Simulation summary

DFT-r2SCAN gives the (110) surface of Ta₂NbRu₂Cu (P4mm) (4.3 Å slab) a work function of 4.42 eV.